Task: estimate the LAK on r²SCAN geometries result for an O atom (bonded to 1 In, 1 Ga and 1 Zn at 1.85 to 2.12 Å) in amorphous-phase InGaZnO4 (pristine structure from quench run 3) (remark: such values missed their lab check; a learned potential made the glass).
Answer: nuclear quadrupole coupling constant C_Q of ¹⁷O 4.72 MHz